Computed values

Cl at the Σ5 (310)[001] symmetric tilt grain boundary in bcc Mo, one solute atom per 0.78 nm² by PBEsol (remark: the same calculation in r2SCAN missed its lab check) => energy change on moving the solute from a substitutional site in bulk Mo to the most stable segregation site -1.56 eV